Computed values

| Compound | Case | Theory | Remark | EB(O 1s) − ⟨EB(O 1s, defect-free film)⟩ [eV] |
|---|---|---|---|---|
| InGaZnO₄ in a low-density amorphous state at 5.24 g/cm³ | O atom (neighbours Zn at 2.06 Å (which has 3 O), In at 2.13 Å (5 O), In at 2.15 Å (6 O), In at 2.19 Å (5 O); 3.25 Å from the defect) at interstitial H (charge -1; as H on metal; nearest metals Zn at 1.6 Å, Zn at 1.7 Å, In at 3.3 Å, Zn at 3.4 Å and Zn at 3.4 Å) | HSE06 ΔSCF on r2SCAN geometries | not checked against measurements; a learned potential made the glass; usually not the lowest form at this charge; without the cell's charged background, about 0.2 eV higher per unit of positive charge | -0.47 |